{"compound": "In2As", "space_group": "P-3m1", "method": "r2SCAN+rVV10", "unscreened Drude plasma energy [eV]": 5.76, "minimum unscreened plasma energy over polarizations [eV]": 4.95, "first (lowest) plasmon energy [eV]": 13.13, "interband transition threshold [eV]": 0.45, "−Re(ε)/Im(ε) at a wavelength of 633 nm": 0.08, "solar absorptance at zero transmittance [%]": 36}
{"compound": "Y3MgAg2", "space_group": "P4/mmm", "method": "r²SCAN", "bulk modulus B0 [GPa]": 57}
{"compound": "La3CdAlS7", "space_group": "P63", "method": "r²SCAN", "average La Bader charge [e]": 1.97, "average Cd Bader charge [e]": 0.91, "average Al Bader charge [e]": 2.35, "average S Bader charge [e]": -1.31}
{"compound": "SrGaSbO5", "space_group": "C2/c", "method": "r²SCAN", "formation energy from the elements [eV atom⁻¹]": -2.27}
{"compound": "CrSb2F12", "space_group": "P-1", "method": "r2SCAN+U+rVV10", "in-plane hole effective mass [mₑ]": 16, "m*_DOS,h [mₑ]": 15, "effective density of states in the valence band at 300 K [cm^-3]": 1.5e+21, "energy separation to the next valence band of the same spin [eV]": 1.04}
{"compound": "TaFe2Rh", "space_group": "P4/mmm", "method": "r²SCAN", "average Ta Bader charge [e]": 1.20, "average Fe Bader charge [e]": -0.04, "average Rh Bader charge [e]": -1.12}
{"compound": "LaY3Sc4O12", "space_group": "Pm", "method": "r²SCAN", "formation energy from the elements [eV atom⁻¹]": -3.84}
{"compound": "TlCdRhCl6", "space_group": "P312", "method": "r2SCAN+rVV10 shifted to the HSE06 gap", "n(E ⊥ c) at 589 nm": 2.05, "refractive index for 589 nm light polarised parallel to the c-axis": 2.09}
{"compound": "YAgMo2O8", "space_group": "I-4m2", "method": "r2SCAN shifted to the HSE06 gap", "n(0)": 2.05, "clamped-ion dielectric permittivity ε(∞)": 4.21, "refractive index at 589 nm": 2.11, "birefringence in the long-wavelength limit": 0.080, "optical birefringence at 589 nm": 0.084, "Abbe number": 25}
{"compound": "ordered SrTe0.5S0.5", "space_group": "P63/mmc", "method": "HSE06", "calculated min. direct gap [eV]": 3.08, "calculated energy gap including spin-orbit interaction [eV]": 2.11, "calculated minimum direct band gap with spin-orbit coupling [eV]": 2.90}
{"compound": "In8As", "space_group": "I4/mmm", "method": "r²SCAN", "interband contribution to ε2 at 0.5 eV": 199, "interband contribution to ε2 at 0.75 eV": 127, "interband contribution to ε2 at 1 eV": 81, "interband contribution to ε2 at 1.25 eV": 56, "interband contribution to ε2 at 1.5 eV": 41, "interband contribution to ε2 at 2 eV": 23}
{"compound": "ordered Cs0.5Rb1.5S", "space_group": "P-4m2", "method": "r2SCAN+rVV10", "hole effective mass in the ab plane [mₑ]": 4.0, "c-axis hole mass mh,c [mₑ]": 2.2}
{"compound": "Sr3Mn2Cu2Sb4", "space_group": "P-3m1", "method": "r2SCAN+rVV10 shifted to the HSE06 gap", "n(E ⊥ c) at 589 nm": 4.35, "refractive index for 589 nm light polarised parallel to the c-axis": 4.21}
{"compound": "Sr8Sb5At", "space_group": "I-4", "method": "r2SCAN+rVV10", "V/N [Å3/atom]": 35.9}
{"compound": "Fe3Pd6Au", "space_group": "P21/m", "method": "r²SCAN", "plasma frequency ωp [eV]": 4.30, "vF,rms [×10⁵ m/s]": 4.49, "ρλ [×10⁻¹⁶ Ω m²]": 17.3, "plasma frequency along the direction where it is lowest [eV]": 4.04, "plasma frequency along the direction where it is highest [eV]": 4.49, "resistivity scaling figure of merit ρλ for the best axis [×10⁻¹⁶ Ω m²]": 15.5}
{"compound": "SC16 GaAs", "method": "r²SCAN", "real part ε1 of the complex permittivity for 633 nm light": 23, "ε2 at 633 nm": 7.0}